Calculated properties

## 4H-SiC in P6₃mc, hexagonal, chlorine–scandium complex (Cl(C)–Sc(Si)), ground-state structure at each charge state q
DFT-r2SCAN results
remark: not checked against measurements
relaxation volume (charge +2, Fermi level at the valence band top): 18.8 Å³
relaxation volume (charge +2, Fermi level at the conduction band bottom): 19.5 Å³
slope of the formation energy with tensile biaxial strain in the (001) plane (charge +2, Fermi level at the valence band top): -720 meV/%
slope of the formation energy with tensile strain under uniaxial stress along [100] (charge +2, Fermi level at the valence band top): -288 meV/%